| Crystal | System | Theory | Remark | Mean length of the bonds involved in the stretch [angstrom] | Cartesian force constant of the bonded pair projected onto the bond axis [eV/Å²] | Fraction of the band's vibrational character from the assigned motion [%] |
|---|---|---|---|---|---|---|
| (101) surface of α-cristobalite SiO$_{2}$ with 4.9 Q³ silanols/nm² | band of the antisymmetric Hf-N stretch of N bonded to two C and Hf (mixed with the rock of CH3 bonded to N; symmetric N-C stretch of CH3 bonded to N; one mode per cell) at the reacting site after the step O-H* + HfCp(NMe2)3 → O-Hf(NMe2)3* + CpH, 1.6 nm² cell | r²SCAN+rVV10 | the product may have lower forms | 2.033 | 17.9 | 45 |